MnP-type WP (Pnma), (100) surface, 5.7 Å film by DFT (PBEsol) → density of states within about 0.2 eV of the Fermi level 0.534 states/eV per atom
rhombohedral ordered AlAs₀.₅Sb₀.₅ (#160) by HSE06 hybrid DFT → calculated band gap 1.1 eV
wurtzite zinc(II) oxide (#186), (101̄0)-oriented surface, 5.7 Å thin film by HSE06@PBE → calculated band gap 3.0 eV; vs experimental value: bulk ZnO (hexagonal, P63mc): band gap 3.3 eV
orthorhombic Zn₅CdO₆ (#25), neutral vacant Zn site (site 2 of 3), 24-atom supercell by DFT (PBE) → mean outward shift of the defect site's first shell of neighbours 0.201 Å, largest shift of a host atom 0.255 Å